Calculated properties

Cl_{i} in rhodium silicide [Pnma] (lowest-energy site, Cl kicks out Si and occupies its site, Cl coordinated by 4 Rh and 3 Si, host Si displaced off-lattice) was studied in r²SCAN, where its Cl vibrational energy ħω (lowest of three modes, frozen host lattice) equals 16 meV, its ħω_2 of Cl in the frozen host (ω_1 ≤ ω_2 ≤ ω_3) equals 38 meV and its highest Cl vibrational frequency ħω in the rigid-lattice approximation equals 48 meV.

Diffusion of interstitial chlorine in hafnium [P63/mmc] (transition state (highest barrier) for (001) in-plane diffusion, Cl surrounded by 6 Hf, host Hf off its lattice positions) was studied in r²SCAN, where its lower local-mode energy ħω_⊥ of chlorine transverse to the path (frozen host) equals 24 meV and its higher Cl vibrational frequency ħω normal to the jump path in a rigid host lattice equals 55 meV.